## crystalline MoAlN$_2$/amorphous HfSiO$_4$ interface, with 2 interfacial O atoms per nm²
r²SCAN with HSE06 band edges results
remark: a learned potential made the glass; doubtful
hole barrier: 4.161 eV

## crystalline Ir3Au on amorphous Al2O3
r²SCAN with HSE06 band edges results
remark: a learned potential made the glass; doubtful
hole barrier: 3.215 eV

## crystalline Hf3W on amorphous HfSiO4 with 7 O/nm² between them
r²SCAN with HSE06 band edges results
remark: a learned potential made the glass; doubtful
hole barrier: 4.913 eV

## crystalline Pt$_3$Ru/amorphous ZrO$_2$ interface, with 4.5 interfacial O atoms per nm²
r²SCAN with HSE06 band edges results
remark: a learned potential made the glass; doubtful
hole barrier: 2.189 eV

## film of amorphous Ga$_{0.7}$Y$_{0.3}$O$_{1.5}$ on GaN
r²SCAN with hybrid band edges results
remark: a learned potential made the glass
hole barrier: 1.214 eV

## film of amorphous SiO$_2$ on 4H-SiC(000-1)
r²SCAN with dielectric-dependent hybrid r²SCAN band edges results
remark: a learned potential made the glass; this method missed its lab check
hole barrier: 3.93 eV
photoemission threshold: 5.74 eV
measured: the interface of SiO2 with SiC (4H): valence band offset = 2.9 eV (SiC's edge is the higher, (0001) face, internal photoemission)

## crystalline TaZrN$_2$/amorphous HfO$_2$ interface, with 2 interfacial O atoms per nm²
r²SCAN with HSE06 band edges results
remark: a learned potential made the glass; doubtful
hole barrier: 2.799 eV

## largely disordered Ag3Ru on amorphous Al2O3 with 7 O/nm² between them
r²SCAN with HSE06 band edges results
remark: a learned potential made the glass; doubtful
hole barrier: 2.382 eV